Task: estimate the ωB97X-D3(BJ) result for the gas-phase reaction MoF6 + SiH(NH2)3 → MoHF5 + SiF(NH2)3 (second reactant: a molecular model of a hydride on nitride; surface modeled: silicon nitride).
Answer: reaction entropy at 298 K and 1 bar 22.0 J/(mol K) and zero-point contribution to the reaction enthalpy 2.6 kJ/mol

Q: What does ωB97X-D3(BJ) give for the gas-phase protolysis SiHCl3 + H2O2 → SiHCl2OOH + HCl?
A: The reaction entropy at 298 K and 1 bar is -7.8 J/(mol K) and the zero-point contribution to the reaction enthalpy is -9.3 kJ/mol.